SiC (space group F-43m), in uniaxial strain normal to (111), lateral lattice held | r²SCAN (remark: not checked against measurements) | theoretical strength in uniaxial strain, taken at the first true-stress peak: 47.7 GPa | engineering strain corresponding to the ideal tensile strength: 15 % | ratio of theoretical strength to longitudinal modulus: 0.083